Computed values

- Sc-Rh-Au-Ag compound Sc₄RhAu₂Ag in R3̄m, rhombohedral, (101̄0) facet, 5.4 Å thick layer: r²SCAN average distance from each atom to its closest neighbor 2.689 Å, vertical distance between the film's topmost and bottommost nuclei 4.207 Å, minimum interatomic distance 2.503 Å
- PdIn in P213, (001) surface, 10.4 Å film: r²SCAN average distance from each atom to its closest neighbor 2.706 Å, vertical distance between the film's topmost and bottommost nuclei 8.700 Å, minimum interatomic distance 2.651 Å
- InCu₃O₂ (indium copper oxide) in Cmce, orthorhombic, (010) facet, 11.0 Å thick layer: r²SCAN average distance from each atom to its closest neighbor 1.914 Å, vertical distance between the film's topmost and bottommost nuclei 9.796 Å, minimum interatomic distance 1.797 Å
- PbSnS₂ (lead tin sulfide), film, in (101̄0) orientation,, approx. thickness: 8 Å, orientation: {211} (parent cubic basis), substitution: Sr for outermost Pb: PBEsol average distance from each atom to its closest neighbor 2.667 Å, vertical height h between the lowest and highest atoms 6.747 Å, substituent–host nearest-neighbor distance in the film 2.691 Å
- HfSeTe in P-3m1, sheet, 3 layers: r2SCAN+D3(BJ) average distance from each atom to its closest neighbor 2.736 Å, vertical height h between the lowest and highest atoms 16.34 Å, avg. interlayer spacing 6.527 Å
- Ru-Ga-Al compound Ru₃Ga₂Al in Cmmm, orthorhombic, (100) facet, 4.2 Å thick layer: r²SCAN average distance from each atom to its closest neighbor 2.467 Å, vertical distance between the film's topmost and bottommost nuclei 2.972 Å, minimum interatomic distance 2.384 Å
- Sn2AsTe in R3m, (11-20) surface, 8.2 Å film: r²SCAN average distance from each atom to its closest neighbor 2.774 Å, vertical distance between the film's topmost and bottommost nuclei 6.838 Å, minimum interatomic distance 2.685 Å
- HfTiC₂ (hafnium titanium carbide), film, in (100) orientation,, approx. thickness: 10 Å, orientation: {110} (parent cubic basis), substitution: Cr for outermost Ti: PBEsol average distance from each atom to its closest neighbor 2.071 Å, vertical height h between the lowest and highest atoms 7.809 Å, substituent–host nearest-neighbor distance in the film 1.884 Å
- BaTlAs (barium thallium arsenide) in P3m1, trigonal, (112̄0) facet, 6.9 Å thick layer: r²SCAN average distance from each atom to its closest neighbor 2.962 Å, vertical distance between the film's topmost and bottommost nuclei 4.797 Å, minimum interatomic distance 2.811 Å
- (112̄0)-oriented AlTi₄C₂S surface in P6̄m2, hexagonal, 6.2 Å thick layer: r²SCAN average distance from each atom to its closest neighbor 2.168 Å, vertical distance between the film's topmost and bottommost nuclei 5.573 Å, minimum interatomic distance 1.994 Å
- Mg-Ir-Pd-In compound Mg₃Ir₂PdIn₃ in P6̄2m, hexagonal, (101̄0) facet, 19.9 Å thick layer: r²SCAN average distance from each atom to its closest neighbor 2.730 Å, vertical distance between the film's topmost and bottommost nuclei 18.35 Å, minimum interatomic distance 2.641 Å
- Co-Sn compound CoSn, film, in (101̄0) orientation,, thickness ≈ 10 Å, Si substituted for the outermost Sn: PBEsol average distance from each atom to its closest neighbor 2.431 Å, vertical height h between the lowest and highest atoms 7.342 Å, substituent–host nearest-neighbor distance in the film 2.303 Å
- (100)-oriented Ba₂HgAsBi surface in Cmc2₁, orthorhombic, 9.5 Å thick layer: PBEsol average distance from each atom to its closest neighbor 2.933 Å, vertical distance between the film's topmost and bottommost nuclei 7.416 Å, minimum interatomic distance 2.627 Å
- (010)-oriented HgCu₂GeS₃Se surface in Cm, monoclinic, 11.7 Å thick layer: HSE06 average distance from each atom to its closest neighbor 2.283 Å, vertical distance between the film's topmost and bottommost nuclei 11.82 Å, minimum interatomic distance 2.136 Å
- Mo-Ni compound MoNi₂ in Cmcm, orthorhombic, (001) facet, 4.2 Å thick layer: r²SCAN average distance from each atom to its closest neighbor 2.445 Å, vertical distance between the film's topmost and bottommost nuclei 2.001 Å, minimum interatomic distance 2.412 Å
- VWTaC₃ (vanadium tungsten tantalum carbide) in P3m1, trigonal, (112̄0) facet, 6.1 Å thick layer: r²SCAN average distance from each atom to its closest neighbor 2.017 Å, vertical distance between the film's topmost and bottommost nuclei 4.749 Å, minimum interatomic distance 1.945 Å
- Cu₃Nb₂O₈ (copper niobium oxide) in P1̄, triclinic, (001) facet, 17.3 Å thick layer: r²SCAN (remark: not the ground state) average distance from each atom to its closest neighbor 1.889 Å, vertical distance between the film's topmost and bottommost nuclei 17.40 Å, minimum interatomic distance 1.814 Å
- ZrPbO₄ (zirconium lead oxide) in I4₁md, tetragonal, (110) facet, 12.3 Å thick layer: HSE06 average distance from each atom to its closest neighbor 2.056 Å, vertical distance between the film's topmost and bottommost nuclei 11.89 Å, minimum interatomic distance 1.978 Å
- V-Cu compound VCu₂ in I4/mmm, tetragonal, (100) facet, 8.8 Å thick layer: r²SCAN average distance from each atom to its closest neighbor 2.483 Å, vertical distance between the film's topmost and bottommost nuclei 7.479 Å, minimum interatomic distance 2.437 Å
- ScCuO₂ (scandium copper oxide), film, in (112̄0) orientation,, thickness ≈ 10 Å, Y substituted for the outermost Sc: PBEsol average distance from each atom to its closest neighbor 1.869 Å, vertical height h between the lowest and highest atoms 8.033 Å, substituent–host nearest-neighbor distance in the film 2.129 Å
- BaCu2S2 in Pnma, (001) surface, 10.2 Å film: r²SCAN average distance from each atom to its closest neighbor 2.423 Å, vertical distance between the film's topmost and bottommost nuclei 8.154 Å, minimum interatomic distance 2.209 Å
- (112̄0)-oriented Y₅CN₄ surface in R3̄m, rhombohedral, 6.9 Å thick layer: PBEsol average distance from each atom to its closest neighbor 2.242 Å, vertical distance between the film's topmost and bottommost nuclei 5.154 Å, minimum interatomic distance 2.215 Å
- Ca-Sc-Pd compound CaSc₂Pd₂ in P4/mbm, tetragonal, (100) facet, 3.9 Å thick layer: r²SCAN average distance from each atom to its closest neighbor 2.668 Å, vertical distance between the film's topmost and bottommost nuclei 2.575 Å, minimum interatomic distance 2.642 Å
- CaTi₂WO₈ (calcium titanium tungsten oxide) in C2/m, monoclinic, (100) facet, 10.5 Å thick layer: HSE06 average distance from each atom to its closest neighbor 1.841 Å, vertical distance between the film's topmost and bottommost nuclei 9.395 Å, minimum interatomic distance 1.689 Å